{"formula": "P42/mnm RuO2(100) on Fm-3m CaO(100)", "xc": "r2SCAN+rVV10 with HSE06 band edges", "remark": "this method failed a lab check: a barrier's change between two metals on one substrate", "electron injection barrier [eV]": 4.48, "hole injection barrier [eV]": 0.836}
{"formula": "Au(111)/YAlO3(100) interface", "xc": "r2SCAN+rVV10 with HSE06 band edges", "remark": "this method failed a lab check: a barrier's change between two metals on one substrate", "electron injection barrier [eV]": 3.73, "hole injection barrier [eV]": 3.62}
{"formula": "ZrS(001)/MgO(100) interface", "xc": "r2SCAN+rVV10 with HSE06 band edges", "remark": "this method failed a lab check: a barrier's change between two metals on one substrate", "electron injection barrier [eV]": 3.51, "hole injection barrier [eV]": 3.19}
{"formula": "Mg(10-10)/hexagonal GaN(10-10) interface", "xc": "r2SCAN+rVV10 with HSE06 band edges", "remark": "this method failed a lab check: a barrier's change between two metals on one substrate", "electron injection barrier [eV]": 1.47, "hole injection barrier [eV]": 1.73, "expt.": "Mg on GaN: Schottky barrier for electrons 0.77 eV (n-type, ion sputtered and annealed, XPS), Schottky barrier for holes 1.92 eV (p-type, ion sputtered and annealed, XPS)"}
{"formula": "Ti2C(111)/AlN(0001)A interface", "xc": "r2SCAN+rVV10 with HSE06 band edges", "remark": "this method failed a lab check: a barrier's change between two metals on one substrate", "electron injection barrier [eV]": 2.76, "hole injection barrier [eV]": 2.89}
{"formula": "Hf(10-10) contact to 1L PtTe2", "xc": "r2SCAN+rVV10 with HSE06 band edges", "remark": "the sheet didn't stay whole; this method failed a lab check: a barrier's change between two contacts, against spectra", "electron injection barrier [eV]": 1.25, "hole injection barrier [eV]": -0.594}
{"formula": "RuO2 on ZnS(110)", "xc": "r2SCAN with HSE06 band edges", "remark": "this method failed a lab check: a barrier's change between two contacts on one III–V crystal; this method failed a lab check: a barrier's change between two nitrides or other such compounds on Si or Ge", "electron injection barrier [eV]": 1.97, "hole injection barrier [eV]": 1.39}
{"formula": "Im-3m Na(100) on Pm-3m BaSnO3(100)", "xc": "r2SCAN+rVV10 with HSE06 band edges", "remark": "this method failed a lab check: a barrier's change between two metals on one substrate", "electron injection barrier [eV]": -0.737, "hole injection barrier [eV]": 3.32}
{"formula": "IrTe2 contact to 1L PtTe2", "xc": "r2SCAN+rVV10 with HSE06 band edges", "remark": "this method failed a lab check: a barrier's change between two contacts, against spectra", "electron injection barrier [eV]": 0.718, "hole injection barrier [eV]": -0.0667}
{"formula": "TiW(110) [bcc (110)]/AlSb(110) interface", "xc": "r2SCAN+rVV10 with HSE06 band edges", "remark": "this method failed a lab check: a barrier's change between two metals on one substrate", "electron injection barrier [eV]": 0.673, "hole injection barrier [eV]": 0.881}
{"formula": "Co2FeAl(100)/MgO(100) interface", "xc": "r2SCAN+rVV10 with HSE06 band edges", "remark": "this method failed a lab check: a barrier's change between two metals on one substrate", "electron injection barrier [eV]": 2.59, "hole injection barrier [eV]": 4.10}
{"formula": "MoSi2 on InAs(001)", "xc": "r2SCAN with HSE06 band edges", "remark": "this method failed a lab check: a barrier's change between two contacts on one III–V crystal; this method failed a lab check: a barrier's change between two nitrides or other such compounds on Si or Ge", "electron injection barrier [eV]": -0.262, "hole injection barrier [eV]": 0.512}